formula	symmetry	system	theory	result
hexagonal gallium monophosphide	-	biaxial ε∥ = +2%, (10-10) plane	r2SCAN meta-GGA	lowest zone-centre optic mode frequency (negative when imaginary) 83.03 cm^-1
HgSnSTe	P4/mmm	under 1.5 GPa	DFT (PBE)	density of states within about 0.2 eV of the Fermi energy 0.384 states/eV per atom